Computed values

Q: What does r2SCAN+rVV10 give for CsC8Te (space group C2/m)?
A: The net magnetic moment μ is 0.00 μB per atom.